When the yttrium aluminum nitride YAlN2 (P4/mmm) (at the lattice parameters of YScN2) is calculated with DFT-PBE (remark: without LO-TO splitting), the highest phonon wavenumber at q = 0 (without LO–TO splitting) is 520 cm^-1.
We ran rVV10 on Au5HBr4 (I4/mmm) (remark: without LO-TO splitting) and found that its highest phonon wavenumber at q = 0 (without LO–TO splitting) is 153 cm^-1.
We ran optB88-vdW on InAlAsBi (P3m1) (remark: without LO-TO splitting) and found that its highest phonon wavenumber at q = 0 (without LO–TO splitting) is 326 cm^-1.
When the cesium rubidium chloride Cs2RbCl3 (I4/mmm) is calculated with SevenNet-l3i5 (machine-learned potential) (remark: without LO-TO splitting), the highest phonon wavenumber at q = 0 (without LO–TO splitting) is 125 cm^-1.